PBEsol on HSE06 geometries run on wurtzite AlN (space group P63mc), Ti on Al's site next to interstitial H, charge +1, spin 1/2, about Cs symmetry (remark: this charge is never the stable one) finished: total net spin on aluminum atoms = 0.08 electrons, total net spin on hydrogen atoms = 0.01 electrons, total net spin on nitrogen atoms = 0.10 electrons, total net spin on titanium atoms = 0.81 electrons
DD-PBE0 on HSE06 geometries run on C (space group Fd-3m), Al on C's site next to interstitial C, charge -2, spin 1/2, about Cs symmetry finished: total net spin on aluminum atoms = 0.00 electrons, total net spin on carbon atoms = 1.00 electrons
PBEsol on HSE06 geometries run on θ-Al2O3 (space group C2/m), N on O's site next to N on O's site, charge -1, spin 1/2, on the O site with 3 Al at a mean 1.79 Å and the O site with 3 Al at a mean 1.79 Å, about C2h symmetry (remark: this charge is never the stable one) finished: total net spin on aluminum atoms = 0.03 electrons, total net spin on nitrogen atoms = 0.89 electrons, total net spin on oxygen atoms = 0.08 electrons
PBEsol on HSE06 geometries run on monoclinic hafnium oxide (space group P2₁/c), Al_{Hf}–Ti_{Hf} pair, charge state 0, total spin 1/2, approximate point group C1 (remark: a lower, rearranged state exists) finished: total net spin on aluminum atoms = -0.01 electrons, total net spin on hafnium atoms = -0.02 electrons, total net spin on oxygen atoms = 1.05 electrons, total net spin on titanium atoms = -0.02 electrons
HSE run on zircon-type ZrSiO₄, Al_{Si}–Va_{O} pair, 0 charge state, S = 1/2, symmetry close to Cs finished: total net spin on aluminum atoms = 0.40 electrons, total net spin on oxygen atoms = 0.30 electrons, total net spin on silicon atoms = 0.01 electrons, total net spin on zirconium atoms = 0.30 electrons
PBEsol on HSE06 geometries run on rutile germanium dioxide, Al_{Ge}–Al_{Ge} pair, charge q = 0, electron spin 1, symmetry ≈ Cs (remark: not a gapped ground state in this method) finished: total net spin on aluminum atoms = -0.01 electrons, total net spin on germanium atoms = -0.05 electrons, total net spin on oxygen atoms = 2.06 electrons
HSE run on tetragonal hafnium silicate (space group I4₁/amd), Al_{Si}–Si_{Hf} pair, charge state 0, total spin 1/2, approximate point group C1 (remark: a lower, rearranged state exists) finished: total net spin on aluminum atoms = 0.00 electrons, total net spin on hafnium atoms = 0.00 electrons, total net spin on oxygen atoms = 1.02 electrons, total net spin on silicon atoms = -0.01 electrons
HSE run on HZO (space group Pc), Al_{Hf}–F_{O} pair, polar orthorhombic, layer-by-layer Hf/Zr ordering on (001), defect charge +1, total spin 1/2, O site (nearest neighbors: 2 Hf + 1 Zr, avg. 2.11 Å), defect point group ≈ C1 (remark: a lower, rearranged state exists) finished: total net spin on aluminum atoms = -0.01 electrons, total net spin on fluorine atoms = 0.00 electrons, total net spin on hafnium atoms = -0.01 electrons, total net spin on oxygen atoms = 1.03 electrons, total net spin on zirconium atoms = -0.01 electrons
r²SCAN on HSE06 geometries run on rutile TiO2 (space group P42/mnm), Al on Ti's site next to interstitial H, charge -1, spin 1/2, about C1 symmetry finished: total net spin on aluminum atoms = 0.00 electrons, total net spin on hydrogen atoms = 0.00 electrons, total net spin on oxygen atoms = 0.01 electrons, total net spin on titanium atoms = 0.99 electrons
r²SCAN on HSE06 geometries run on hexagonal La2O3 (space group P-3m1), Al on La's site next to F on O's site, charge 0, spin 1/2, on the O site with 6 La at a mean 2.73 Å, about C1 symmetry (remark: the cell is far too small for this state) finished: total net spin on aluminum atoms = 0.00 electrons, total net spin on fluorine atoms = 0.00 electrons, total net spin on lanthanum atoms = 0.56 electrons, total net spin on oxygen atoms = 0.43 electrons